DFT results

| compound | symmetry | case | method | remark | result |
|---|---|---|---|---|---|
| BaSrCoVO6 | No. 216 | - | AM05 | - | volume 11.2 Å³/atom |
| Zr3TiSe8 | P-43m | - | DFT-LDA | doubtful: the gap is so narrow that the bands may be inverted | mean electron effective mass 0.37 m_e |
| PbCu3O2Se2 | No. 42 | - | DFT (r2SCAN) | - | density of states within about 0.2 eV of the Fermi level 0.301 states/eV per atom |
| Ti4N3 | No. 139 | at 10 GPa | v2-sregTM | - | density of states within about 0.2 eV of the Fermi level 0.526 states/eV per atom |
| CdHgS2 | No. 160 | +1.5% isotropic strain within the (10-10) plane | ωB97X | - | computed band gap 5.40 eV |
| La5ZnPb3 | P63/mcm | +0.8% biaxial strain in the (0001) plane | DFT (r2SCAN) | - | strain normal to the (0001) plane -0.749 % |
| Ta3NbSi2 | No. 63 | - | PET-OMAD-S (machine-learned potential) | - | bulk modulus 183 GPa |
| Ti2FeN | No. 194 | - | TM | doubtful | formation energy -0.91 eV/atom |
| MnReIr8 | No. 83 | 120° magnetic spiral | DFT (PBEsol) | doubtful | energy relative to the parallel start 19.86 meV per Mn atom |
| Hf3ZrN4O2 | No. 38 | - | MACE-MPA-0 (machine-learned potential) | - | volume 17.7 Å³/atom |
| SnSi5N8 | No. 6 | +6.75% shear, axes [010] and [001] | MGGAC | - | computed smallest direct gap 4.167 eV |
| Li14MnCuO9 | P3 | +3% biaxial strain in the (0001) plane, other dimensions held | SevenNet-0 (machine-learned potential) | - | energy relative to the unstrained cell 7.664 meV/atom; mean in-plane stress, positive in tension 4.097 GPa |
| LaCuAuSn2 | No. 119 | - | DFT (PBEsol) | - | formation energy -0.53 eV/atom |
| Mo2FeB2 | No. 127 | - | mBEEF | - | computed band gap 0.00 eV |
| MnNiZn4Cd2 | No. 123 | - | DFT-LDA | - | net magnetic moment 0.38 μB/atom |
| MgCdZn2O4 | Pm | - | DFT (r2SCAN) | - | computed band gap 1.28 eV |